Computed values

SrAs in P-6m2, neutral He interstitial, 32-atom cell by HISS -> theoretical widest DOS gap near the Fermi level EF 0.891 eV, theoretical occupied-unoccupied gap 0.891 eV
ZrSnSe4 in Cmc2_1, no. 36, 2D form, 2-layer stack by r2SCAN+D3(BJ) -> mean NN distance 2.557 Å, thickness d from the bottommost to the topmost atom 14.83 Å, mean interlayer spacing ⟨d⟩ 7.724 Å
Sr2Ir3AgGa4 in C222, no. 21, substitutional mercury impurity at the gallium site (Hg_Ga) (site 3 of 3), 1-in-12 replacement by PET-OMat-S (machine-learned potential) -> substitution energy 1.1 eV
SrAu2Ag2(100) slab in I4/mmm, no. 139, d_slab = 6.2 Å by optB88-vdW (remark: doubtful: it includes the strain energy of another functional's geometry) -> γ_surf 1.0 J/m²
BaZnGa in P6_3/mmc, no. 194 by PET-OMat-S (machine-learned potential) (remark: without LO-TO splitting) -> top zone-centre optical mode 168 1/cm
Ag6TeO8 in R-3, neutral H interstitial, 30-atom cell, from the pure elements by DFT (PBEsol) -> defect formation energy -0.4 eV
In3GaAs4 in Amm2, no. 38 by DFT-LDA -> volume per atom 28 Å3/atom
In3Te(001) slab in Pnma, no. 62, d_slab = 9.7 Å by DFT (PBEsol) (remark: doubtful) -> electronic density of states near the Fermi level (within about 0.2 eV) 0.399 states/eV per atom
CdI2-type NiO2 by HSE06+D3(BJ) -> theoretical widest DOS gap near the Fermi level EF 2.740 eV, theoretical occupied-unoccupied gap 2.740 eV
InGa2Te2Se in Cm by r2SCAN+D3(BJ) -> volume per atom 31 Å3/atom
In10N2As5PSb2 in Pm, no. 6 by PET-OMAD-S (machine-learned potential) -> transverse elastic wave velocity in the polycrystal 1.891 km/s, ΘD (elastic) 212.6 K
ZrGe in Pnma, (001) surface, 13.4 Å film by DFT (PBEsol) -> γ_surf 1.6 J/m²